First-principles data

- rock-salt CdTe: optB88-vdW calculated band gap 0.00 eV; vs observed: CdTe (cubic, F-43m): band gap = 1.45 eV
- Nb$_{3}$Ta$_{3}$Te$_{2}$ in R32, (1+1) SL: WC density of states within about 0.4 eV of the Fermi level 0.538 states/eV per atom
- Br$_{4}$MnRb$_{2}$ in I4/mmm: DD-r2SCANH (remark: not the ground state) calculated band gap 5.12 eV
- SnZnS2, sheet, two layers, parallel, S over S: r²SCAN (remark: doubtful) work function 3.25 eV
- Ga$_{2}$Y in C2/m: r²SCAN mean distance from Ga to its 3 nearest neighbours 2.532 Å
- Ag$_{2}$AsPSn in P2/m, (1+1) SL: r²SCAN mean distance from P to its 7 nearest neighbours 2.734 Å, mean distance from As to its 7 nearest neighbours 2.767 Å
- Ta$_{2}$TiW in P4/mmm: HSE volume 17.3 Å³/atom
- CdI2-type SiS2 in P-3m1: PET-OMAD-S+D3(BJ) (machine-learned potential) formation energy -0.82 eV/atom; vs observed: SiS2 (Ibam): formation enthalpy = -250.6 kJ/mol (298 K)
- Hf$_{4}$Mo in C2/m: AM05 density of states within about 0.4 eV of the Fermi level 1.029 states/eV per atom
- Ge$_{2}$Y in C2/m: r²SCAN volume 21.9 Å³/atom
- CsFrH$_{2}$Pt in P4/mmm, (2+2) SL: GGA-PBEsol volume 25.4 Å³/atom
- AlCoFeMnSc$_{2}$ in P2$_{1}$/m, (1+1) SL: GGA-PBEsol volume 14.2 Å³/atom
- Al$_{4}$Co$_{6}$FeNi in Pmmm, (2+2) SL: PET-OMat-S (machine-learned potential) formation energy -0.37 eV/atom
- NiAs-type AlAs: LDA (remark: doubtful: it includes the strain energy of another functional's geometry) formation energy -0.28 eV/atom; vs observed: AlAs (F-43m): formation enthalpy = -116.3 kJ/mol (298.15 K)
- B$_{4}$VW in Pmmm, (1+1) SL: AM05 density of states within about 0.4 eV of the Fermi level 0.468 states/eV per atom
- 1T-PdSe2 in P-3m1: HSEsol density of states within about 0.4 eV of the Fermi level 0.293 states/eV per atom
- Cu$_{2}$In$_{2}$PdPtZr$_{2}$ in Pmmm, (2+2) SL: r²SCAN volume 17.3 Å³/atom
- AsCsZn in P6$_{3}$/mmc: r²SCAN (remark: doubtful) mean electron effective mass 0.09 m_e
- zinc-blende GaBi in F-43m: PBEsol+D3(BJ) calculated band gap 0.00 eV
- Cd$_{4}$CoCu$_{3}$ in P4/mmm: GGA-PBEsol formation energy 0.14 eV/atom
- Sr2AuBi in Fm-3m: HSE lattice constant a 7.997 Å, density 7.548 g/cm³, mean distance to the nearest neighbour 3.463 Å, mean distance from Au to its 8 nearest neighbours 3.463 Å
- Ag$_{2}$HfPd$_{2}$Rh$_{2}$Zr in Pmmm, (2+2) SL: r²SCAN density 11.62 g/cm³, mean distance to the nearest neighbour 2.738 Å, lattice constant a 4.031 Å, lattice constant b 4.312 Å, lattice constant c 14.87 Å, mean distance from Zr to its 12 nearest neighbours 2.853 Å
- CdPb$_{2}$S$_{3}$ in Immm: TASK calculated band gap 1.45 eV
- Nb$_{3}$Ru in Cmcm: r²SCAN density of states within about 0.4 eV of the Fermi level 0.597 states/eV per atom